DFT results

Formula, Case, Method, Remark, Result
aluminum substituting for silicon with added hydrogen close to the interface of SiO₂ with the (0001) and (000-1) faces of 4H-SiC, "depth 5.9 Å in the 4H-SiC, SiO₂ on Si-face (0001), interface 1", r2SCAN meta-GGA, one site in one model; not checked against measurements, binding energy (positive if bound) relative to a free H atom (charge 0 before and after) 2.09 eV; binding energy (positive if bound) relative to a free H atom (Fermi level at the VBM of 4H-SiC) 2.09 eV; binding energy (positive if bound) relative to a free H atom (Fermi level at mid-gap of 4H-SiC) 1.07 eV; binding energy (positive if bound) relative to a free H atom (Fermi level at the CBM of 4H-SiC) -0.23 eV
O dangling bond (backed by three Hf) with added H near the interface of amorphous HfO2 on monolayer WS2, at a depth of 1.9 Å in amorphous HfO₂ from interface 1, HISS, one site in one model; a lower structure may be missing; not checked against measurements, binding energy (positive if bound) relative to a free H atom (charge 0 before and after) 5.16 eV; binding energy (positive if bound) relative to a free H atom (Fermi level at the VBM of monolayer WS2) 4.67 eV; binding energy (positive if bound) relative to a free H atom (Fermi level at mid-gap of monolayer WS2) 3.59 eV; binding energy (positive if bound) relative to a free H atom (Fermi level at the CBM of monolayer WS2) 2.52 eV
V_O + H near the interface of a-HfO₂ on a-Al₂O₃, at a depth of 0.1 Å in amorphous Al₂O₃ from interface 1, r2SCAN meta-GGA, one site in one model; not checked against measurements, binding energy (positive if bound) relative to a free H atom (charge +1 before and after) 4.08 eV; binding energy (positive if bound) relative to a free H atom (charge 0 before and after) 2.29 eV; binding energy (positive if bound) relative to a free H atom (Fermi level at the CBM of amorphous HfO2) 2.66 eV
P on Si's site with added H near the interface of HfO2/SiO2 on Si(001), "d = 3.1 Å into Si, interface 1: upper Si(001)/SiO₂", HSE06 hybrid DFT, one site in one model; the passivant doesn't stay bonded at the defect; not checked against measurements, binding energy (positive if bound) relative to a free H atom (Fermi level at the VBM of Si) 1.09 eV; binding energy (positive if bound) relative to a free H atom (Fermi level at mid-gap of Si) 1.36 eV; binding energy (positive if bound) relative to a free H atom (Fermi level at the CBM of Si) 1.92 eV
substitutional N on the Si site with added H near the Si₃N₄/Si(001) interface, 2.1 Å on the silicon side of interface no. 1, HISS, one site in one model; includes a wider rearrangement of the stack; its depth differs with its charge; not checked against measurements, binding energy (positive if bound) relative to a free H atom (charge -1 before and after) 3.08 eV
V_O + H near the interface of a-Al₂O₃ on a-SiO₂, at a depth of 2.1 Å in amorphous Al₂O₃ from interface 1, r2SCAN meta-GGA, one site in one model; the defect moves or rebonds away from this site; includes a wider rearrangement of the stack; not checked against measurements, binding energy (positive if bound) relative to a free H atom (Fermi level at the CBM of amorphous Al2O3) 3.90 eV
V_O–H complex near the o-Hf₀.₅Zr₀.₅O₂(100)/a-SiO₂ interface, within orthorhombic-phase Hf₀.₅Zr₀.₅O₂ at a distance of 1.8 Å from interface 1, HISS, one site in one model; the defect moves or rebonds away from this site; the passivant doesn't stay bonded at the defect; a nearby site is lower; a lower state of another sort isn't counted; includes a wider rearrangement of the stack; its depth differs with its charge; not checked against measurements, binding energy (positive if bound) relative to a free H atom (Fermi level at the VBM of orthorhombic Hf0.5Zr0.5O2) 5.24 eV; binding energy (positive if bound) relative to a free H atom (Fermi level at mid-gap of orthorhombic Hf0.5Zr0.5O2) 2.02 eV
an O vacancy with added H near the interface of amorphous HfO2 on amorphous In3GaZn2O8, 0.1 Å into the amorphous HfO2 from interface 1, HISS, one site in one model; the defect moves or rebonds away from this site; a lower structure may be missing; the passivant doesn't stay bonded at the defect; includes a wider rearrangement of the stack; not checked against measurements, binding energy (positive if bound) relative to a free H atom (charge +2 before and after) 1.74 eV; binding energy (positive if bound) relative to a free H atom (Fermi level at mid-gap of amorphous In3GaZn2O8) 4.17 eV; binding energy (positive if bound) relative to a free H atom (Fermi level at the CBM of amorphous In3GaZn2O8) 2.58 eV
"N replacing O, plus added H, near the interface of an amorphous SiO₂ layer on amorphous InGaZnO₄", at a depth of 1.3 Å in amorphous SiO₂ from interface 1, HSE06 hybrid DFT, one site in one model; the passivant doesn't stay bonded at the defect; not checked against measurements, binding energy (positive if bound) relative to a free H atom (charge +1 before and after) 4.52 eV; binding energy (positive if bound) relative to a free H atom (Fermi level at the VBM of amorphous InGaZnO4) 4.52 eV
"N replacing O, plus added H, near the interface of an amorphous Al₂O₃ layer on amorphous InGaZnO₄", at a depth of 6.6 Å in amorphous InGaZnO₄ from interface 2, r2SCAN meta-GGA, one site in one model; includes a wider rearrangement of the stack; an unsure charge correction; the passivant doesn't stay bonded at the defect; its depth differs with its charge; not checked against measurements, binding energy (positive if bound) relative to a free H atom (Fermi level at the VBM of amorphous InGaZnO4) 4.75 eV; binding energy (positive if bound) relative to a free H atom (Fermi level at mid-gap of amorphous InGaZnO4) 3.99 eV
O on N's site with added H near the interface of Si3N4 on the polar faces of GaN, "1.4 Å into the GaN from interface 1, the Ga face, (0001), of GaN against Si3N4", HSE06 hybrid DFT, one site in one model; not checked against measurements, binding energy (positive if bound) relative to a free H atom (Fermi level at the CBM of GaN) 2.26 eV
"N replacing O, plus added H, near the interface of an amorphous Al₂O₃ layer on amorphous In₃GaZn₂O₈", at a depth of 0.1 Å in amorphous In₃GaZn₂O₈ from interface 1, r2SCAN meta-GGA, one site in one model; includes a wider rearrangement of the stack; an unsure charge correction; its depth differs with its charge; the passivant doesn't stay bonded at the defect; not checked against measurements, binding energy (positive if bound) relative to a free H atom (charge +4 before and after) 3.12 eV; binding energy (positive if bound) relative to a free H atom (charge +3 before and after) 2.57 eV; binding energy (positive if bound) relative to a free H atom (Fermi level at mid-gap of amorphous In3GaZn2O8) 3.56 eV